Calculated properties

- Bi5SbS3Te6, sheet: PBEsol unit cell dimension a 4.204 Å, b-axis lattice constant 11.15 Å, out-of-plane distance between the outermost atoms 7.613 Å
- MoRh4Pt4 (I4/mmm), neutral Pt vacancy (V_Pt), 27-atom cell: r2SCAN average outward relaxation of the first-neighbor shell around the defect -0.065 Å, largest displacement of a host atom 0.123 Å
- ordered In0.5Ga0.5P0.75As0.25 (Cm), Cd replacing In (Cd_In) (next to 4 P), 1 in 8: HSE06 calculated maximum gap around the Fermi energy 1.140 eV, calculated HOMO-LUMO gap 0.000 eV
- Sc2TiRu3Si3 (Amm2): PBEsol elastic Debye temperature θD 531.1 K
- AuCu2Zn (Pmm2): MACE-MPA-0 (machine-learned potential) (remark: without LO-TO splitting) ω_max(Γ) 197 cm-1
- K2H6CoP2O8 (C2/m): PBEsol+DMFT maximum long-time d-shell magnetic moment in the paramagnetic phase 2.882 μ_B, maximum short-time (τ = 0) d-shell moment 2.902 μ_B
- Pb4Cd3SnSe8 (Pm), neutral Sn on the Pb site (Sn_Pb) (site 1 of 4), 32-atom cell, from the pure elements: HSE06 E_form 0.43 eV
- Pt2AuTe3(0001) slab (P-3m1), 15.3 Å film: optB88-vdW electron work function 4.97 eV
- RbTlAu2I4 (I222): PET-MAD-S 1.6 (machine-learned potential) B0 11 GPa
- Zr3TaC2N2(11-20) slab (R-3m), 4.8 Å film: r2SCAN+SOC density of electronic states g(E) within roughly 0.2 eV on either side of the Fermi level 0.428 states/eV per atom
- Ta2W2Mo(10-11) slab (R-3m), 11.3 Å film: r2SCAN+SOC specific surface energy 3.72 J m-2
- BaInVF6 (P3m1), neutral interstitial vanadium, 27-atom cell, from the pure elements: HSE06 (remark: doubtful: it includes the strain energy of another functional's geometry) E_form 0.26 eV
- ScAl2N3 (I-4m2), Si replacing Al (Si_Al), 1 in 10: TASK (remark: doubtful) net spin magnetisation per cell 0.333 μ_B, maximum local spin moment 0.037 μ_B
- InAl3BAs5 (R3m): PBEsol calculated energy band gap 0.00 eV
- Hg2Zn3Te5 (R3m): r2SCAN formation energy -0.39 eV per atom
- Hf2PdAg3 (P4mm), neutral Hf vacancy (next to 9 Ag and 1 Pd), 24-atom cell: PBEsol density of electronic states g(E) within roughly 0.4 eV on either side of the Fermi level 0.448 states/eV per atom
- Ca2BiS (R-3m), (11-20) surface, 4.0 Å film: optPBE-vdW electron work function 3.25 eV
- SrLa2SnO6(001) slab (P2_1/c), 6.0 Å film: N12-SX calculated minimum direct band gap 3.895 eV
- NbV4Fe5 (P4/mmm): PBEsol density of electronic states g(E) within roughly 0.2 eV on either side of the Fermi level 1.034 states/eV per atom, spin polarization P close to the Fermi level 47.73 %, G_VRH 82.13 GPa, polycrystalline Young's modulus (Hill) 221.5 GPa, elastic tensor component C11 363.1 GPa, elastic tensor component C12 163.5 GPa
- La2Pd4AuSb3 (C222): HISS density of electronic states g(E) within roughly 0.4 eV on either side of the Fermi level 0.286 states/eV per atom
- CdGaBiTe (Cm): r2SCAN elastic Debye temperature θD 177.8 K
- Hf2GeN (P63/mmc): r2SCAN unit cell dimension a 3.244 Å, lattice constant c 13.32 Å, calculated density 12.14 g/cm3, mean nearest-neighbour distance 2.389 Å, minimum atomic pair distance r_min 2.252 Å
- Sc2Cu2In (P4/mbm): r2SCAN+SOC density of electronic states g(E) within roughly 0.2 eV on either side of the Fermi level 0.708 states/eV per atom
- LaAuAs(11-20) slab (P3m1), 6.6 Å film: HSE06 electron work function 3.51 eV
- NiAu4Sn10 (R-3m): r2SCAN formation energy -0.04 eV per atom
- ZnIrF6 (R-3): r2SCAN0 calculated HOMO-LUMO gap 3.350 eV, maximum local spin moment 0.655 μ_B
- Al2GaB3N6(10-10) slab (P31m), 12.8 Å film: LDA (remark: doubtful: it includes the strain energy of another functional's geometry) specific surface energy 0.96 J m-2
- Zr2PdGe2 (C2/m), neutral Zr vacancy (15-fold site), 30-atom cell, from the pure elements: PBEsol E_form 3.63 eV
- AcZn2PN4 (I-42m), neutral P-on-Zn antisite, 32-atom cell: PBEsol net spin magnetisation per cell 1 μ_B, maximum local spin moment 0.155 μ_B
- Pd2CuIn4 (R-3m), neutral In vacancy (V_In) (6-fold site), 28-atom cell, from the pure elements: PET-OMAD-S (machine-learned potential) E_form 2.14 eV
- ordered Hf0.5Ti0.5WO4(001) slab (Immm), 6.9 Å film: r2SCAN density of electronic states g(E) within roughly 0.2 eV on either side of the Fermi level 0.294 states/eV per atom
- Ba3Pd2Ge4 (C2/m), (110) surface, 7.9 Å film: PBEsol electron work function 3.16 eV